Formula & Symmetry & Case & Method & Remark & net spin within the atom's Voronoi cell [electrons] \\
\hline
α-quartz SiO$_{2}$ & - & substitutional Ge on the Si site neighboring an O vacancy (Ge$_\text{Si}$–V$_\text{O}$), charge +1, spin 1/2, about C1 symmetry, nucleus: Si with 4 O at 1.61 to 1.62 Å, 3.11 Å from the atom with the most spin & r2SCAN on HSE06 geometries & this charge is never the stable one & 0.009 \\
diamond cubic Si & Fd-3m & substitutional Rh (Rh$_\text{Si}$), charge 0, spin 1/2, about C3v symmetry, nucleus: Si with 1 Rh at 2.30 Å and 3 Si at 2.35 to 2.39 Å, 3.9 Å from the atom with the most spin, mean of 3 alike & DD-PBE0 on HSE06 geometries & sensitive to the k-mesh & 0.041 \\
ferroelectric orthorhombic HfO$_{2}$ & - & Hf vacancy (V$_\text{Hf}$), charge -1, spin 1/2, about C1 symmetry, nucleus: Hf with 7 O at 2.02 to 2.40 Å, 2.4 Å from the atom with the most spin & r2SCAN on HSE06 geometries & the state is in doubt; the electron may be partly the host's own & 0.000 \\
beta-Si$_{3}$N$_{4}$ & P6$_{3}$/m & substitutional Zr on the Si site (Zr$_\text{Si}$), charge -1, spin 1/2, about Cs symmetry, nucleus: Zr with 5 N at 2.02 to 2.70 Å, part of the defect and with the most spin & DD-PBE0 on HSE06 geometries & - & 0.490 \\
4H-SiC & - & substitutional O on the C site neighboring interstitial O (O$_\text{C}$–O$_\text{i}$), 4H polytype, charge +1, spin 1/2, on the hexagonal site of C, about Cs symmetry, nucleus: Si with 4 C at 1.86 to 1.89 Å, 2.97 Å from the atom with the most spin, mean of 2 alike & PBEsol on HSE06 geometries & this charge is never the stable one & 0.018 \\